DFT results

DFT-PBEsol gives a neutral vacant boron site in ScNb2B6 (P-31m) (54-site supercell, all Δμ = 0 relative to the elemental phases) a ΔE_f of 1.92 eV.

DFT (LDA) gives a neutral Sb interstitial in Al6As5Sb (Pmm2) (48-atom cell, from the pure elements) (remark: doubtful: it includes the strain energy of another functional's geometry) a ΔE_f of 3.42 eV.

PET-OMat-S (machine-learned potential) gives a neutral iron antisite on the platinum site (next to 2 Fe and 10 Ni) in FePt3Ni8 (P2/m) (24-site supercell, all Δμ = 0 relative to the elemental phases) a ΔE_f of 0.33 eV.

HSE06+D3(BJ) predicts that a neutral vacant platinum site in SnPtSe4 (P-3m1) (48-site supercell, all Δμ = 0 relative to the elemental phases) (remark: doubtful: it includes the strain energy of another functional's geometry) has a ΔE_f of 3.74 eV.

DFT (r2SCAN) gives a neutral vacant sulfur site in Zr2AgS4 (I41/amd) (28-site supercell, all Δμ = 0 relative to the elemental phases) a ΔE_f of 3.42 eV.

AM05 gives a neutral vacant copper site in V2PdCu (P4/mmm) (32-site supercell, all Δμ = 0 relative to the elemental phases) (remark: doubtful: it includes the strain energy of another functional's geometry) a ΔE_f of 2.25 eV.

OFR2 predicts that a neutral vacant carbon site in C2BiO3 (C2/m) (36-site supercell, all Δμ = 0 relative to the elemental phases) (remark: doubtful: it includes the strain energy of another functional's geometry) has a ΔE_f of 0.60 eV.

SevenNet-l3i5 (machine-learned potential) predicts that a neutral yttrium antisite on the lutetium site in La2YLuO6 (P21/c) (40-site supercell, all Δμ = 0 relative to the elemental phases) has a ΔE_f of 0.54 eV.

DFT (LDA) gives a neutral Ge vacancy in Ag3GeS4 (I-42m) (32-atom cell, from the pure elements) a ΔE_f of 3.85 eV.

hybrid DFT (HSE06) predicts that a neutral O vacancy (site 2 of 2) in Ti6C2NO3 (C2/m) (36-atom cell, from the pure elements) (remark: doubtful: it includes the strain energy of another functional's geometry) has a ΔE_f of 4.73 eV.

hybrid DFT (HSE06) gives a neutral vacant gallium site (next to 2 As and 2 P) in Ga3Al4P2As5 (I-4m2) (28-site supercell, all Δμ = 0 relative to the elemental phases) (remark: doubtful: it includes the strain energy of another functional's geometry) a ΔE_f of 4.88 eV.

r2SCAN-L gives a neutral vacant platinum site in Pt2B (Fddd) (24-atom cell, B-rich growth conditions) (remark: doubtful: it includes the strain energy of another functional's geometry) a ΔE_f of 0.94 eV.

DFT (r2SCAN) predicts that a neutral vacant gallium site (site 3 of 3) in Ga3Al5P5As3 (Cm) (32-site supercell, all Δμ = 0 relative to the elemental phases) (remark: doubtful) has a ΔE_f of 4.12 eV.

r2SCAN+SOC predicts that a neutral vacant iridium site in Mo3Ir2Cu3 (R32) (32-site supercell, all Δμ = 0 relative to the elemental phases) (remark: doubtful: it includes the strain energy of another functional's geometry) has a ΔE_f of 3.13 eV.

MACE-MPA-0 (machine-learned potential) predicts that a neutral Y vacancy in YZr3N4 (Pm-3m) (32-atom cell, from the pure elements) has a ΔE_f of 3.71 eV.

PET-OMAD-S (machine-learned potential) gives a neutral Sb vacancy in Zr6GeSb2 (P31m) (27-atom cell, from the pure elements) a ΔE_f of 3.77 eV.

SevenNet-l3i5 (machine-learned potential) gives a neutral vacant nitrogen site (site 7 of 8) in HfTa2Nb5N8 (P1) (32-site supercell, all Δμ = 0 relative to the elemental phases) a ΔE_f of 2.01 eV.

hybrid DFT (HSE06) predicts that a neutral Ga-on-As antisite (site 2 of 3) in Ga6Al2N5As3 (P1) (32-atom cell, from the pure elements) (remark: doubtful: it includes the strain energy of another functional's geometry) has a ΔE_f of 1.80 eV.

PET-OMat-S (machine-learned potential) gives a neutral Cd vacancy (site 1 of 3) in Cd6SSe2Te3 (P-4m2) (24-atom cell, from the pure elements) (remark: doubtful: the cell, or its vacuum, may be too small for this result) a ΔE_f of 2.19 eV.

DFT-PBEsol gives a neutral vacant rhodium site (4-fold site) in AgRh5Se8 (I-4m2) (28-site supercell, all Δμ = 0 relative to the elemental phases) a ΔE_f of 0.53 eV.

hybrid DFT (HSE06) predicts that a neutral iron antisite on the manganese site in ScMnFe4 (F-43m) (24-site supercell, all Δμ = 0 relative to the elemental phases) (remark: doubtful: it includes the strain energy of another functional's geometry) has a ΔE_f of -0.45 eV.

hybrid DFT (HSE06) gives a neutral vacant bromine site (site 2 of 2) in Cs4HClBr2 (P2/m) (32-site supercell, all Δμ = 0 relative to the elemental phases) a ΔE_f of 4.24 eV.

vdW-DF2 predicts that a neutral vacant silver site (site 2 of 2) in Ag4Al3 (R3) (28-atom cell, Ag-rich growth conditions) (remark: doubtful: it includes the strain energy of another functional's geometry) has a ΔE_f of -0.52 eV.

hybrid DFT (HSE06) predicts that a neutral scandium antisite on the barium site in BaScB2O6 (R-3) (40-site supercell, all Δμ = 0 relative to the elemental phases) (remark: doubtful: it includes the strain energy of another functional's geometry) has a ΔE_f of -0.62 eV.

r2SCAN+D4 gives a neutral vacant phosphorus site in Al6PAs3Sb2 (P3m1) (48-site supercell, all Δμ = 0 relative to the elemental phases) a ΔE_f of 3.88 eV.

AM05 predicts that a neutral vacant arsenic site (next to 4 In) in In7AlP4As4 (Cmm2) (32-site supercell, all Δμ = 0 relative to the elemental phases) (remark: doubtful: it includes the strain energy of another functional's geometry) has a ΔE_f of 2.51 eV.

DFT-PBEsol gives a neutral vacant gallium site (11-fold site) in Pt6Ga8Si (R-3) (30-site supercell, all Δμ = 0 relative to the elemental phases) a ΔE_f of 1.17 eV.

DFT-PBEsol predicts that a neutral vacant iodine site in PrBi2O4I (P4/mmm) (32-site supercell, all Δμ = 0 relative to the elemental phases) has a ΔE_f of 2.60 eV.

hybrid DFT (HSE06) predicts that neutral interstitial strontium in SrRh4Si3 (P4/mmm) (32-site supercell, all Δμ = 0 relative to the elemental phases) (remark: doubtful: it includes the strain energy of another functional's geometry) has a ΔE_f of 4.95 eV.

vdW-DF2 predicts that a neutral Cd-on-Zn antisite in Cd3ZnSTe3 (R3m) (32-atom cell, from the pure elements) (remark: doubtful: it includes the strain energy of another functional's geometry) has a ΔE_f of 0.49 eV.

PET-OMat-S (machine-learned potential) gives a neutral arsenic antisite on the phosphorus site (site 2 of 2) in La6As2P3Se (P-1) (36-site supercell, all Δμ = 0 relative to the elemental phases) a ΔE_f of 0.10 eV.

BEEF-vdW gives a neutral vacant vanadium site (site 1 of 5) in V12Al3Sn (Pmmm) (32-site supercell, all Δμ = 0 relative to the elemental phases) (remark: doubtful: it includes the strain energy of another functional's geometry) a ΔE_f of 2.38 eV.